First-principles data

| compound | space group | system | functional | remark | result |
|---|---|---|---|---|---|
| MnCoAlB2 (010) surface | Amm2, orthorhombic | 10.1 Å film | GGA-PBEsol | - | density of states within about 0.2 eV of the Fermi energy 0.689 states/eV per atom |
| Mg4AgIn5 | - | (110) film, about 9 Å thick, with Ga for the outermost In | HISS | - | work function 3.93 eV |
| Ag2AsSe3 (010) surface | Imm2, orthorhombic | 18.0 Å film | r²SCAN | - | surface energy γ 0.24 J m-2 |
| Mg4Cd5HgTe10 | C222, orthorhombic | - | r²SCAN | - | formation energy -0.72 eV atom⁻¹ |
| Sc6PtCu5 (010) surface | Cmmm, orthorhombic | 20.5 Å film | r²SCAN | - | surface energy γ 1.44 J m-2 |
| MgAg3Ga3 | R-3, rhombohedral | - | PET-OMat-S (machine-learned potential) | - | lowest zone-center optical phonon frequency (negative if imaginary) 34.91 cm⁻¹ |
| HfSeH2 | R3m, rhombohedral | neutral H vacancy (site 1 of 2), 32-atom cell, from the pure elements | r2SCAN+D3(BJ) | doubtful: it includes the strain energy of another functional's geometry | formation energy E_f 0.82 eV |
| ScTaRuFe | F-43m | Hf substituting for Ta, 1 in 8 | GGA-PBEsol | - | substitution energy -0.43 eV |
| NbSn2Te4Se2 | C2/m, monoclinic | - | HSE06+D3(BJ) | doubtful: it includes the strain energy of another functional's geometry | formation energy -0.30 eV atom⁻¹ |
| InSbTe2 | R3m, rhombohedral | - | LDA | - | calculated HOMO-LUMO gap 0.125 eV |
| Fe5Ni6Ge | - | (001) film, about 10 Å thick (on the ordered crystal's own axes) | HSE06 | - | density of states within about 0.2 eV of the Fermi energy 0.324 states/eV per atom; spin polarization around the Fermi energy -25.67 %; max. atomic spin moment m_s 3.400 μB |
| La3PSe2 | C2/m | (010) surface, 12.7 Å film | r²SCAN | - | work function 2.46 eV |